Simulation summary

r²SCAN predicts that the Ag3Te2 (001) surface (P-421m) (10.2 Å thick film) has a calculated band gap of 0.0 eV.
r²SCAN predicts that NaReO4 (I41/a) has a cell volume per atom of 14 Å³/atom.